Simulation summary

atomic H adsorbed on Al/Sc-terminated Al3Sc(111) precovered with 16.4 Al per nm², 1.16 nm² cell by RPBE//rev-vdW-DF2 (remark: the same calculation in rev-vdW-DF2 missed its lab check on clean surfaces; the surface itself rearranges) → formation energy (against H2(g)) -0.27 eV, change in adsorption energy from the clean surface (positive if weaker) 0.04 eV
low-density amorphous InGaZnO4 (mass density 5.24 g/cm³) containing an O_i defect, at a site where it rests at charge 0 as a peroxide ion, with O bonded to Ga at 1.89 Å, Zn at 2.11 Å, and O bonded to Ga at 1.93 Å, Zn at 2.18 Å, Fermi level at the conduction band minimum, against ½O2 by r2SCAN (remark: a learned potential made the glass; not checked against measurements, and a related check on crystals missed; a single hole may be bound too weakly; one site in one model; a lower form of another sort isn't counted; the holes would rather be in the valence band) → formation energy (charge -1) 0.20 eV
F at an interstitial site in amorphous In-Ga oxide (In:Ga = 1:5 at. ratio), at a site where it rests at charge -1 as a fluoride ion, with F bonded to Ga at 2.03 Å, Ga at 2.09 Å, Fermi level at the conduction band minimum, against ½F2 by r2SCAN (remark: a learned potential made the glass; not checked against measurements; one site in one model) → formation energy (charge -1) -3.22 eV
nitrogen incorporated in place of oxygen in the amorphous In2O3 network, mean over sites, Fermi level at the conduction band minimum, against ½N2 and ½O2 by HISS (remark: a learned potential made the glass; not checked against measurements, and a related check on crystals missed) → formation energy (charge +1) 5.60 eV, formation energy (charge -1) 4.19 eV
O-O dimer formed by self-trapped holes (peroxide, defect charge +2) in an amorphous oxide with cation ratio In:Ga:Zn = 2:1:3, on atoms within a few Å of an O site at the top of the valence band, originally bonded to Zn at 1.93 Å, In at 2.04 Å, In at 2.07 Å, Fermi level at the conduction band minimum, against the perfect film by HISS (remark: a learned potential made the glass; not checked against measurements, and a related check on crystals missed; one site in one model) → formation energy (charge +2) 3.93 eV
cyclo[C(C(C)2)CHCHC(CH2)CHCH]* on Ru(0001) by optB88-vdW//rev-vdW-DF2 (remark: the same calculation in rev-vdW-DF2 missed its lab check) → formation energy (against CH4(g) and H2(g)) 9.34 eV
CC(O)CCO adsorbed on the Mo(321) surface by rev-vdW-DF2 (remark: this method missed its lab check) → formation energy (against CH4(g), H2O(g) and H2(g)) 3.29 eV
N-for-O substitution in amorphous Ga-Zn oxide with 1 Ga to every 5 Zn, at an O site originally bonded to Ga at 1.84 Å, Zn at 1.96 Å, Zn at 2.06 Å, Zn at 2.15 Å, Fermi level at the conduction band minimum, against ½N2 and ½O2 by HSE06 (remark: a learned potential made the glass; not checked against measurements, and a related check on crystals missed; a single hole may be bound too weakly; one site in one model) → formation energy (charge 0) 4.71 eV
Ir(CH2CHCH2)2 adsorbed on the Ir(111) surface by r2SCAN+rVV10//rev-vdW-DF2 (remark: the same calculation in rev-vdW-DF2 missed its lab check) → formation energy (against Ir(s), CH4(g) and H2(g)) 4.92 eV
amorphous indium zinc oxide (In:Zn = 2:1) with self-trapped holes forming a peroxide defect of charge +2, on atoms within a few Å of an O site at the top of the valence band, originally bonded to Zn at 1.90 Å, Zn at 2.06 Å, In at 2.19 Å, In at 2.34 Å, Fermi level at the conduction band minimum, against the perfect film by DD-PBE0 (remark: a learned potential made the glass; not checked against measurements, and a related check on crystals missed; one site in one model) → formation energy (charge +2) 2.61 eV
PO adsorbed on Al/Rh-terminated RhAl(110) by optB88-vdW//rev-vdW-DF2 (remark: the same calculation in rev-vdW-DF2 missed its lab check) → formation energy (against H2O(g), PH3(g) and H2(g)) -1.50 eV
Cu(CH3N(CH3)CH2CH(CH2)O) adsorbed on Al-terminated θ-CuAl2(001) by RPBE//rev-vdW-DF2 (remark: the same calculation in rev-vdW-DF2 missed its lab check) → formation energy (against Cu(s), CH4(g), H2O(g), NH3(g) and H2(g)) 5.18 eV
SiH2CH3 on Si-terminated Mo3Si(110) by RPBE//rev-vdW-DF2 (remark: the same calculation in rev-vdW-DF2 missed its lab check) → formation energy (against CH4(g), SiH4(g) and H2(g)) -0.41 eV
CHC adsorbed at the Si-terminated (011) face of MnP-structured RhSi, with axes b < a < c by rev-vdW-DF2 (remark: this method missed its lab check) → formation energy (against CH4(g) and H2(g)) 3.32 eV
cyclo[CCH(O)CH2CH2CCHCH2CH] adsorbed on Rh(111) by r2SCAN+rVV10//rev-vdW-DF2 (remark: the same calculation in rev-vdW-DF2 missed its lab check; the slab's lower magnetic state isn't used) → formation energy (against H2O(g), CH4(g) and H2(g)) 7.99 eV
Ti(N(CH3)2)2(CH3)Cl adsorbed on Al-terminated γ-TiAl(110) by optB88-vdW//rev-vdW-DF2 (remark: the same calculation in rev-vdW-DF2 missed its lab check) → formation energy (against Ti(s), CH4(g), NH3(g), HCl(g) and H2(g)) -0.47 eV
SiBr3 adsorbed on the Si-terminated TiSi(210) surface (b < c < a) by optB88-vdW//rev-vdW-DF2 (remark: the same calculation in rev-vdW-DF2 missed its lab check; some starts fell apart, so it may be short-lived) → formation energy (against HBr(g), SiH4(g) and H2(g)) -4.33 eV
CHNH on Ni/Si-terminated NiSi(111) by r2SCAN+rVV10//rev-vdW-DF2 (remark: the same calculation in rev-vdW-DF2 missed its lab check) → formation energy (against CH4(g), NH3(g) and H2(g)) 0.71 eV
SiClF2 adsorbed on Si-terminated ZrSi2(021) (axes c < a < b) by r2SCAN+rVV10//rev-vdW-DF2 (remark: the same calculation in rev-vdW-DF2 missed its lab check) → formation energy (against HF(g), SiH4(g), HCl(g) and H2(g)) -4.58 eV
Al(N(CH3)2)(C2H5)* on Al-terminated Al3Ta(110) by rev-vdW-DF2 (remark: this method missed its lab check) → formation energy (against Al(s), CH4(g), NH3(g) and H2(g)) 1.43 eV
F on O's site in amorphous In-Ga-Zn oxide (In:Ga:Zn = 3:1:1), at an O site originally bonded to In at 2.12 Å, In at 2.24 Å, In at 2.34 Å, In at 2.37 Å, Fermi level at the conduction band minimum, against ½F2 and ½O2 by HISS (remark: a learned potential made the glass; not checked against measurements; one site in one model; a lower form of another sort isn't counted) → formation energy (charge +1) -0.99 eV
SiH3 on Si/Ti-terminated Ti5Si3(0001) by optB88-vdW//rev-vdW-DF2 (remark: the same calculation in rev-vdW-DF2 missed its lab check; the program warned about an electronic state) → formation energy (against SiH4(g) and H2(g)) -1.99 eV
Al(N(CH3)2) adsorbed on W(110) by RPBE//rev-vdW-DF2 (remark: the same calculation in rev-vdW-DF2 missed its lab check) → formation energy (against Al(s), CH4(g), NH3(g) and H2(g)) 1.34 eV
atomic Mo adsorbed on Si-terminated hexagonal MoSi2(10-11) by optB88-vdW//rev-vdW-DF2 (remark: the same calculation in rev-vdW-DF2 missed its lab check) → formation energy (against Mo(s)) 0.98 eV
SiBr2CH3(ads) on TiSi2(021) (C49 structure, Si termination, a < c < b) by r2SCAN+rVV10//rev-vdW-DF2 (remark: the same calculation in rev-vdW-DF2 missed its lab check) → formation energy (against CH4(g), SiH4(g), HBr(g) and H2(g)) -2.47 eV
O at an interstitial site in amorphous In-Ga oxide (In:Ga = 1:1 at. ratio), at a site where it rests at charge 0 as a peroxide ion, with O bonded to Ga at 1.90 Å, In at 2.43 Å, and O bonded to In at 2.12 Å, In at 2.14 Å, Fermi level at the conduction band minimum, against ½O2 by r2SCAN (remark: a learned potential made the glass; not checked against measurements, and a related check on crystals missed; one site in one model) → formation energy (charge 0) 0.94 eV, formation energy (charge -2) -0.30 eV
Mo(NH3)Br3 bound to the (001) face of β-Mo2N terminated by both molybdenum and nitrogen by optB88-vdW//rev-vdW-DF2 (remark: the same calculation in rev-vdW-DF2 missed its lab check; some starts fell apart, so it may be short-lived) → formation energy (against Mo(s), HBr(g), NH3(g) and H2(g)) -5.96 eV
N-for-O substitution in amorphous In-Zn oxide with 1 In to every 1 Zn, at an O site originally bonded to Zn at 1.93 Å, In at 2.11 Å, In at 2.13 Å, In at 2.62 Å, Fermi level at the conduction band minimum, against ½N2 and ½O2 by r2SCAN (remark: a learned potential made the glass; not checked against measurements, and a related check on crystals missed; a single hole may be bound too weakly; one site in one model) → formation energy (charge 0) 4.58 eV
V_S near the interface of amorphous HfO2 deposited on monolayer WS2, 1.5 Å into the monolayer WS2 from interface 1, at a site bonded to 3 W, Fermi level at the VBM of monolayer WS2, against orthorhombic S8 by HSE06+D3(BJ) (remark: one site in one model; not checked against measurements) → formation energy (charge 0) 3.72 eV, formation energy (charge -1) 5.25 eV, formation energy (charge -2) 7.40 eV
substitutional fluorine impurity (F_O) in amorphous In-Ga-Zn-O of composition In:Ga:Zn = 4:1:1, at an O site originally bonded to In at 2.08 Å, In at 2.12 Å, In at 2.13 Å, Fermi level at the conduction band minimum, against ½F2 and ½O2 by DD-PBE0 (remark: a learned potential made the glass; not checked against measurements; one site in one model) → formation energy (charge +1) -1.26 eV
Al(N(CH3)2)(ads) on CoAl(110) terminated by a mixed Al/Co layer by r2SCAN+rVV10//rev-vdW-DF2 (remark: the same calculation in rev-vdW-DF2 missed its lab check; the slab's lower magnetic state isn't used) → formation energy (against Al(s), CH4(g), NH3(g) and H2(g)) 0.11 eV
CCCHCHCHCHCHO adsorbed on the Cu(111) surface by r2SCAN+rVV10//rev-vdW-DF2 (remark: the same calculation in rev-vdW-DF2 missed its lab check) → formation energy (against CH4(g), H2O(g) and H2(g)) 10.38 eV